DFT results

With HSE06 on r2SCAN geometries, we obtain for an O atom (bonded to 3 Ga; 3.10 Å from the defect) at an O vacancy holding one H (charge -1; as H on metal; the missing O was bonded to 3 Ga; nearest metals Ga at 1.7 Å, Ga at 1.7 Å, Ga at 2.0 Å, Ga at 3.3 Å and Ga at 3.3 Å) in glassy Ga2O3 (remark: such values missed their lab check; a learned potential made the glass; metals trap two of the electrons) a ¹⁷O quadrupolar coupling constant C_Q of 5.08 MHz.
Calculations on an O atom (bonded to 2 Ga and 1 Zn; 3.37 Å from the defect) at interstitial H (charge -1; as a hydroxyl; nearest metals Ga at 2.3 Å, Zn at 2.5 Å, Zn at 2.8 Å, Ga at 2.9 Å and In at 2.9 Å) in amorphous multicomponent oxide with In, Ga and Zn cations in a mole ratio of 2:3:1 with HSE06 on r2SCAN geometries (remark: such values missed their lab check; a learned potential made the glass; it may ionize in a larger cell; metals trap two of the electrons, and in HSE06 such forms are almost never as stable as charge +1) yield a ¹⁷O quadrupolar coupling constant C_Q of 6.11 MHz.
With r2SCAN with semicore states, we obtain for an O atom (bonded to 2 Ga and 1 Zn at 1.80 to 2.07 Å) in amorphous ternary oxide containing gallium and zinc in a mole ratio of 5 to 1 (defect-free, quenched sample 4) (remark: such values missed their lab check; a learned potential made the glass) a ¹⁷O quadrupolar coupling constant C_Q of -4.05 MHz.
Calculations on an O atom (bonded to 1 In and 1 Ga; 2.79 Å from the defect) at an O vacancy holding one H (charge +1; as H on metal; the missing O was bonded to 4 Ga; nearest metals Ga at 1.9 Å, Ga at 2.2 Å, Ga at 2.3 Å, Ga at 2.5 Å and Ga at 3.3 Å) in amorphous ternary oxide containing indium and gallium in a mole ratio of 1 to 5 with LAK on r2SCAN geometries (remark: such values missed their lab check; a learned potential made the glass) yield a ¹⁷O quadrupolar coupling constant C_Q of 4.95 MHz.
With LAK on r2SCAN geometries, we obtain for an O atom (bonded to 1 In and 2 Zn at 1.94 to 2.14 Å) in amorphous ternary oxide containing indium and zinc in a mole ratio of 1 to 5 (defect-free, quenched sample 5) (remark: such values missed their lab check; a learned potential made the glass) a ¹⁷O quadrupolar coupling constant C_Q of 3.77 MHz.
Calculations on an O atom (bonded to 2 In and 2 Ga at 1.93 to 2.32 Å) (the higher in coupling of 2 such) in amorphous ternary oxide containing indium and gallium in a mole ratio of 1 to 2 (defect-free, quenched sample 4) with r2SCAN with semicore states (remark: such values missed their lab check; a learned potential made the glass) yield a ¹⁷O quadrupolar coupling constant C_Q of 2.45 MHz.
With DFT-r2SCAN, we obtain for an O atom (bonded to 2 In and 2 Zn; 2.60 Å from the defect) at an O vacancy holding two H (charge 0; as two H on metals; the missing O was bonded to 4 In; nearest metals In at 2.1 Å, In at 2.3 Å, In at 2.4 Å, In at 2.8 Å and Zn at 3.7 Å) in amorphous ternary oxide containing indium and zinc in a mole ratio of 2 to 1 (remark: such values missed their lab check; a learned potential made the glass) a ¹⁷O quadrupolar coupling constant C_Q of 3.13 MHz and an EFG asymmetry parameter η of 0.85.
Calculations on an O atom (bonded to 3 Ga; 3.03 Å from the defect) at interstitial H (charge -1; as a hydroxyl; nearest metals Ga at 2.4 Å, Ga at 2.5 Å, Ga at 2.6 Å, Ga at 2.8 Å and Zn at 3.0 Å) in amorphous ternary oxide containing gallium and zinc in a mole ratio of 2 to 1 with LAK on r2SCAN geometries (remark: such values missed their lab check; a learned potential made the glass; metals trap two of the electrons; includes a lasting rearrangement of the glass) yield a ¹⁷O quadrupolar coupling constant C_Q of 5.52 MHz.
Calculations on an O atom (bonded to 2 Ga and 1 Zn; to 2 Ga and 2 Zn without the defect; 3.10 Å from the defect) at an O vacancy (charge 0; the missing O was bonded to 1 In, 1 Ga and 1 Zn; nearest metals In at 2.3 Å, Zn at 2.3 Å, Ga at 2.6 Å, Ga at 2.6 Å and Zn at 3.2 Å) in amorphous multicomponent oxide with In, Ga and Zn cations in a mole ratio of 1:4:1 with LAK on r2SCAN geometries (remark: such values missed their lab check; a learned potential made the glass; it may ionize in a larger cell; includes a lasting rearrangement of the glass) yield a ¹⁷O quadrupolar coupling constant C_Q of 5.53 MHz.
With HSE06 on r2SCAN geometries, we obtain for an O atom (bonded to 2 In and 1 Ga; 3.42 Å from the defect) at interstitial H (charge -1; as a hydroxyl; nearest metals Ga at 2.4 Å, In at 2.8 Å, In at 3.0 Å, In at 3.2 Å and Ga at 3.2 Å) in amorphous In-Ga-Zn oxide (In:Ga:Zn = 3:2:1) (remark: such values missed their lab check; a learned potential made the glass; it may ionize in a larger cell; metals trap two of the electrons, and in HSE06 such forms are almost never as stable as charge +1; includes a lasting rearrangement of the glass) a ¹⁷O quadrupolar coupling constant C_Q of 3.61 MHz.
Calculations on an O atom (bonded to 4 In; 3.87 Å from the defect) at an O vacancy holding two H (charge 0; as two H on metals; the missing O was bonded to 3 In and 1 Ga; nearest metals Ga at 1.8 Å, In at 2.3 Å, In at 2.4 Å, In at 2.5 Å and In at 3.6 Å) in amorphous multicomponent oxide with In, Ga and Zn cations in a mole ratio of 10:1:1 with LAK on r2SCAN geometries (remark: such values missed their lab check; a learned potential made the glass; includes a lasting rearrangement of the glass) yield a ¹⁷O quadrupolar coupling constant C_Q of -2.48 MHz.
Calculations on an O atom (bonded to 4 In; 3.12 Å from the defect) at an O vacancy (charge 0; the missing O was bonded to 4 In; nearest metals In at 2.0 Å, In at 2.1 Å, In at 2.3 Å, In at 2.8 Å and In at 3.4 Å) in glassy In2O3 with DFT-r2SCAN (remark: such values missed their lab check; a learned potential made the glass; the structure isn't a minimum in HSE06; it may ionize in a larger cell) yield a ¹⁷O quadrupolar coupling constant C_Q of -2.04 MHz and an EFG asymmetry parameter η of 0.39.
Calculations on an O atom (bonded to 2 Ga; 3.19 Å from the defect) at interstitial H (charge -1; as a hydroxyl; nearest metals Ga at 2.6 Å, In at 2.6 Å, In at 2.6 Å, Ga at 3.1 Å and In at 3.2 Å) in amorphous ternary oxide containing indium and gallium in a mole ratio of 1 to 1 with HSE06 on r2SCAN geometries (remark: such values missed their lab check; a learned potential made the glass; it may ionize in a larger cell; metals trap two of the electrons, and in HSE06 such forms are almost never as stable as charge +1; includes a lasting rearrangement of the glass) yield a ¹⁷O quadrupolar coupling constant C_Q of -4.97 MHz.
Calculations on an O atom (bonded to 1 Ga and 3 Zn at 1.88 to 2.34 Å) in amorphous Ga-Zn oxide (Ga:Zn = 1:5) (defect-free, quenched sample 4) with r2SCAN with semicore states (remark: such values missed their lab check; a learned potential made the glass; the sign means little, as η is near 1) yield a ¹⁷O quadrupolar coupling constant C_Q of 3.28 MHz.
With HSE06 on r2SCAN geometries, we obtain for an O atom (of a hydroxyl; neighbours Ga at 1.94 Å (which has 5 O), Ga at 2.03 Å (6 O), Zn at 2.10 Å (4 O); H at 0.973 Å; 0.97 Å from the defect) at interstitial H (charge +1; as a hydroxyl; nearest metals Ga at 2.5 Å, Zn at 2.6 Å, Zn at 2.7 Å, Ga at 2.8 Å and Zn at 3.0 Å) in amorphous ternary oxide containing gallium and zinc in a mole ratio of 1 to 2 (remark: such values missed their lab check; a learned potential made the glass; includes a lasting rearrangement of the glass) a ¹⁷O quadrupolar coupling constant C_Q of -6.93 MHz and an EFG asymmetry parameter η of 0.45.
Calculations on an O atom (bonded to 4 Zn; 2.19 Å from the defect) at an O vacancy with one H 3.6 Å away (charge -1; as H on metal; the missing O was bonded to 4 Zn; the metals nearest to the vacant site are Zn at 1.6 Å, In at 1.6 Å, Zn at 1.9 Å, Zn at 3.3 Å and Zn at 3.5 Å) in amorphous multicomponent oxide with In, Ga and Zn cations in a mole ratio of 1:3:6 with LAK on r2SCAN geometries (remark: such values missed their lab check; a learned potential made the glass; metals trap two of the electrons, and in HSE06 such forms are almost never as stable as charge +1) yield a ¹⁷O quadrupolar coupling constant C_Q of 3.63 MHz.